DFT results

Q: What does DFT-r2SCAN give for a Ge dangling bond (backed by two Si and one Ge) with added OH near the interface of SiO2 on relaxed Si0.25Ge0.75(001) (z = 1.4 Å into Si0.25Ge0.75, with z = 0 at interface 1) (remark: one site in one model; shallow levels aren't counted; a lower structure may be missing; its depth differs with its charge)?
A: The charge state stable throughout the band gap of Si0.25Ge0.75 is 0.00 e.